Simulation summary

Ce-alloyed polar Pca2₁ HfO2 with Ce on 6.25% of cation sites, (001) thin film under +1% biaxial strain, one quasirandom Hf30Ce2O64 supercell by DFT (LDA) (remark: not checked against measurements) → computed band-gap energy (counting any defect levels) 2.10 eV
wurtzite Ga0.75Sc0.25N with 2.08% La on the cation sublattice, no applied stress, one SQS realization with cell contents Ga35Sc12LaN48 by DFT (LDA) (remark: the same calculation in HSE06 missed its lab check) → computed band-gap energy (counting any defect levels) 2.44 eV
wurtzite GaN with 8.33% Sc on the cation sublattice, (0001) film, εxx = εyy = -2%, single SQS cell (Ga44Sc4N48), lowest unconstrained switching pathway found, 48 f.u. switched by HSE06 on r2SCAN+rVV10 geometries → computed band-gap energy (at the transition state) 3.48 eV
O-deficient, Mg-doped monoclinic ZrO2 (P21/c), 3.12% of cation sites holding Mg and 1.56% of O sites empty for charge neutrality, coherent with the (001) plane of the polar phase at 0% biaxial strain, in its own most stable orientation, one SQS supercell (Zr31MgO63) by HSE06 on r2SCAN+rVV10 geometries (remark: not checked against measurements) → computed band-gap energy (counting any defect levels) 5.16 eV
vacancy-compensated Er-doped Pca2₁ HfO2, Er on 6.25% of cation sites and vacancies on 1.56% of O sites, cell relaxed to zero stress, single Hf30Er2O63 SQS, lowest-energy polarization inversion path found with no imposed uniformity, 32 f.u. by HSE06 on r2SCAN+rVV10 geometries (remark: 4f levels left out) → computed band-gap energy (at the transition state) 4.88 eV
perovskite SrTiO3, (001) film at -1% biaxial strain, space group I4cm by HSE06 on r2SCAN+rVV10 geometries (remark: not checked against measurements) → computed band-gap energy 3.60 eV
O-deficient, Ga-doped monoclinic Hf0.5Zr0.5O2 (P21/c), 12.5% of cation sites holding Ga and 3.12% of O sites empty for charge neutrality, coherent with the (001) plane of the polar phase at 0% biaxial strain, in its own most stable orientation, one SQS supercell (Hf14Zr14Ga4O62) by DFT (PBEsol) (remark: not checked against measurements) → computed band-gap energy (counting any defect levels) 3.72 eV
wurtzite AlN with 8.33% Gd on the cation sublattice, (0001) thin film under +3% biaxial strain, one quasirandom Al44Gd4N48 supercell by r2SCAN+rVV10 (remark: the same calculation in HSE06 missed its lab check; 4f levels left out) → computed band-gap energy (counting any defect levels) 3.84 eV
polar orthorhombic (Pca21) HfO2 with Al on 12.5% of the cation sites, Ce on 6.25% of the cation sites and compensating vacancies on 3.12% of the O sites, stress-free, one quasi-random Hf26Al4Ce2O62 cell, uniform polarization reversal with oxygen crossing the cation planes, through Pbcm by HSE06 on r2SCAN+rVV10 geometries → computed band-gap energy (at the transition state) 2.99 eV
polar o-Hf0.5Zr0.5O2 (Pca2_1) with a cation sublattice that is 12.5% V and 3.12% vacant, the vacancies compensating the V, no applied stress, one SQS realization with cell contents Zr14Hf13V4O64 by hybrid DFT (HSE06) (remark: not checked against measurements; the polar phase is strongly distorted) → computed band-gap energy (counting any defect levels) 3.59 eV
vacancy-compensated Ca-doped Pca2₁ HfO2, Ca on 3.12% of cation sites and vacancies on 1.56% of O sites, (001) thin film under +2% biaxial strain, one quasirandom Hf31CaO63 supercell by DFT (LDA) (remark: not checked against measurements) → computed band-gap energy (counting any defect levels) 3.54 eV
La,Nb-codoped polar orthorhombic ZrO2 (Pca2₁) with 6.25% La and 6.25% Nb on the cation sites, cell relaxed to zero stress, single Zr28La2Nb2O64 SQS, lowest-energy polarization inversion path found with no imposed uniformity, 32 f.u. by HSE06 on r2SCAN+rVV10 geometries → computed band-gap energy (at the transition state) 4.82 eV
AbA-BaB-stacked bilayer of Janus H-WSTe (Te-W-S, bottom to top) on WSe2, stacking order: bottom → top, anions: uppercase, in-plane lattices: strained to match by rev-vdW-DF2 with spin-orbit coupling (remark: not checked against measurements) → computed band-gap energy 0.76 eV
polar orthorhombic (Pca2_1) Hf0.5Zr0.5O2, Ga on 3.12% of cation sites, Sc on 3.12% of cation sites, compensating O vacancies on 1.56% of O sites, unstressed, one Hf15Zr15GaScO63 SQS, uniform polarization inversion, polar → tetragonal → reversed polar by HSE06 on r2SCAN+rVV10 geometries → computed band-gap energy (at the transition state) 5.22 eV
calcium-doped tetragonal Hf0.5Zr0.5O2 (space group P42/nmc) with Ca on 9.38% of its cation sites and compensating vacancies on 4.69% of its O sites, no applied stress, one SQS realization with cell contents Zr15Hf14Ca3O61 by DFT (r2SCAN) (remark: not checked against measurements; the tetragonal cell is distorted, and is tetragonal only on average; nearer to cubic than to tetragonal) → computed band-gap energy (counting any defect levels) 4.32 eV
rutile TiO2 with 1 Ti replaced by Mg and 1 oxygen vacancy in a supercell of 12 formula units, lowest-energy configuration found, zero stress, space group Pm by DD-PBE0 on r2SCAN+rVV10 geometries (remark: not checked against measurements) → computed band-gap energy 3.35 eV
monoclinic (P21/c) ZrO2, clamped to the polar phase's (111) plane at 0% biaxial strain, in its own lowest orientation by HSE06 on r2SCAN+rVV10 geometries (remark: not checked against measurements; the monoclinic phase is strongly distorted) → computed band-gap energy 5.91 eV
NaTaO3 with the perovskite structure, Pnma phase, (001) film biaxially strained by -1% by HSE06 on r2SCAN+rVV10 geometries (remark: not checked against measurements) → computed band-gap energy 4.25 eV
germanium-doped Pca2_1 ZrO2 (6.25% of cation sites) with the dopants filling neighbouring cation planes perpendicular to the polar c axis successively, unstrained Zr30Ge2O64 supercell by HSE06 on r2SCAN+rVV10 geometries (remark: not checked against measurements) → computed band-gap energy (counting any defect levels) 5.43 eV
tetragonal (P42/nmc) HfO2 with Al on 6.25% of the cation sites and compensating vacancies on 1.56% of the O sites, clamped to the polar phase's (111) plane at +1% biaxial strain, in its own lowest orientation, one quasi-random Hf30Al2O63 cell by DFT (PBEsol) (remark: not checked against measurements; the tetragonal cell is distorted, and is tetragonal only on average) → computed band-gap energy (counting any defect levels) 4.22 eV
Ge-alloyed polar Pca2₁ Hf0.5Zr0.5O2 with Ge on 6.25% of cation sites, coherent with the (001) plane of the polar phase at 0% biaxial strain, in its own most stable orientation, one SQS supercell (Hf15Zr15Ge2O64) by HSE06 on r2SCAN+rVV10 geometries (remark: not checked against measurements) → computed band-gap energy (counting any defect levels) 5.55 eV
tetragonal (P42/nmc) ZrO2 co-doped with Y on 3.12% and Sc on 3.12% of the cation sites, with compensating vacancies on 1.56% of the O sites, no applied stress, one SQS realization with cell contents Zr30YScO63 by HSE06 on r2SCAN+rVV10 geometries (remark: not checked against measurements) → computed band-gap energy (counting any defect levels) 5.61 eV
zinc blende Al0.75Sc0.25N doped with Ti on 12.5% of cation sites, charge-compensated by cation vacancies on 4.17% of cation sites, no applied stress, one SQS realization with cell contents Al28Sc12Ti6N48 by DFT (LDA) (remark: the same calculation in HSE06 missed its lab check) → computed band-gap energy (counting any defect levels) 1.74 eV
yttrium-doped tetragonal ZrO2 (space group P42/nmc) with Y on 6.25% of its cation sites and compensating vacancies on 1.56% of its O sites, coherent with the (111) plane of the polar phase at -3% biaxial strain, in its own most stable orientation, one SQS supercell (Zr30Y2O63) by HSE06 on r2SCAN+rVV10 geometries (remark: not checked against measurements; the tetragonal cell is distorted, and is tetragonal only on average) → computed band-gap energy (counting any defect levels) 5.67 eV
zirconium-doped Pca2_1 HfO2 (75% of cation sites) with the dopants filling neighbouring cation planes perpendicular to the polar c axis successively, unstrained Zr24Hf8O64 supercell by HSE06 on r2SCAN+rVV10 geometries → computed band-gap energy (counting any defect levels) 5.58 eV
wurtzite AlN with 16.7% Ca and 16.7% Zr on the cation sublattice, (0001) thin film under +1% biaxial strain, one quasirandom Al32Ca8Zr8N48 supercell by HSE06 on r2SCAN+rVV10 geometries (remark: this method missed its lab check) → computed band-gap energy (counting any defect levels) 2.63 eV
(Gd, F) co-doped anatase TiO2 (1 Gd_Ti + 1 F_O in 8 f.u.), lowest-energy configuration found, relaxed to zero stress, space group Cm by DD-PBE0 on r2SCAN+rVV10 geometries (remark: not checked against measurements; 4f levels left out) → computed band-gap energy 3.69 eV
tetragonal (P42/nmc) HfO2 co-doped with Al on 6.25% and Sc on 6.25% of the cation sites, with compensating vacancies on 3.12% of the O sites, no applied stress, one SQS realization with cell contents Hf28Al2Sc2O62 by HSE06 on r2SCAN+rVV10 geometries (remark: not checked against measurements; the tetragonal cell is distorted, and is tetragonal only on average) → computed band-gap energy (counting any defect levels) 5.98 eV
polar orthorhombic (Pca21) Hf0.5Zr0.5O2 with Si on 6.25% of the cation sites, (111) film at -1% biaxial strain, one quasi-random Hf15Zr15Si2O64 cell, uniform polarization reversal with oxygen crossing the cation planes, through Pbcm by HSE06 on r2SCAN+rVV10 geometries → computed band-gap energy (at the transition state) 5.49 eV
sphalerite-structure Ga0.75Sc0.25N:Y (4.17 at.% of cations), no applied stress, one SQS realization with cell contents Ga34Sc12Y2N48 by DFT (PBEsol) (remark: the same calculation in HSE06 missed its lab check) → computed band-gap energy (counting any defect levels) 2.22 eV
calcium-doped tetragonal Hf0.5Zr0.5O2 (space group P42/nmc) with Ca on 3.12% of its cation sites and compensating vacancies on 1.56% of its O sites, coherent with the (111) plane of the polar phase at -3% biaxial strain, in its own most stable orientation, one SQS supercell (Zr16Hf15CaO63) by HSE06 on r2SCAN+rVV10 geometries (remark: not checked against measurements; the tetragonal cell is distorted, and is tetragonal only on average) → computed band-gap energy (counting any defect levels) 5.12 eV
polar orthorhombic (Pca21) HfO2 with Sn on 3.12% of the cation sites, stress-free, one quasi-random Hf31SnO64 cell, lowest unconstrained path found for polarization reversal in 32 formula units by HSE06 on r2SCAN+rVV10 geometries → computed band-gap energy (at the transition state) 5.69 eV